DFT results

We ran PBE on neutral V_Ga (site 2 of 2) in AlGaN2 [P3m1] (32 atoms per supercell) (remark: doubtful: the moment doesn't fit the electron count, so bands are partly filled on this k-mesh) and found that its net spin moment of the cell is 2.639 μB and its largest spin moment on one atom is 0.238 μB.

When orthorhombic BaF2 is calculated with r2SCAN+rVV10, the formation energy is -4.22 eV per atom. In the lab, BaF2 (Fm-3m) shows a formation enthalpy of -1207.1 kJ/mol, or -4.1703 eV/atom (298 K).